DFT results

rhombohedral magnesium aluminum gallium sulfide (Mg₃AlGaS₆) (space group R3m)
functional: LDA
remark: doubtful: it includes the strain energy of another functional's geometry
formation energy: -1.17 eV per atom

orthorhombic indium monochloride (InCl) (space group Cmcm), under biaxial strain of +1.5% in the (001) plane
functional: r²SCAN
lattice constant a: 4.361 Å
lattice constant b: 12.55 Å
lattice constant c: 4.375 Å
density: 4.168 g/cm³
mean distance to the nearest neighbour: 2.822 Å
shortest distance from Cl to its first shell of neighbours: 2.822 Å
expt.: unstrained InCl (red, Cmcm): density = 4.18 g/cm³ (298 K)